compound	case	theory	remark	shift in adsorption energy vs. the clean surface (positive if weaker) [eV]
Ru(Me-amd)2(CO)2 adsorbed on Ru(10-15) precovered with 5.9 NH per nm²	1.69 nm² cell, Me-amd: N,N'-dimethylacetamidinate	r2SCAN+rVV10//rev-vdW-DF2	the same calculation in rev-vdW-DF2 missed its lab check on clean surfaces; the layer rearranges into a higher form than its reference, and a lower one may exist; an adsorbed state may be short-lived; the search may have missed a lower arrangement of the layer	2.83
hydrogen adatom on the (321) face of molybdenum with a pre-existing C5H5 adlayer of 2.4 rings per nm²	1.67 nm² cell	RPBE//rev-vdW-DF2	the same calculation in rev-vdW-DF2 missed its lab check on clean surfaces; the layer has a lower arrangement that the search missed; the clean surface's cell may differ in width	0.15